When Au4Ca3La (Im-3m, #229) is calculated with DFT-r2SCAN, the spectral reflectance R(λ) at 450 nm is 32 %, the spectral reflectance R(λ) at 550 nm is 68 %, the spectral reflectance R(λ) at 633 nm is 67 % and the spectral reflectance R(λ) at 650 nm is 64 %.

We ran DFT-r2SCAN on Ag6AlZn (P-6m2, #187) and found that its spectral reflectance R(λ) at 450 nm is 70 %, its spectral reflectance R(λ) at 550 nm is 83 %, its spectral reflectance R(λ) at 633 nm is 88 % and its spectral reflectance R(λ) at 650 nm is 89 %.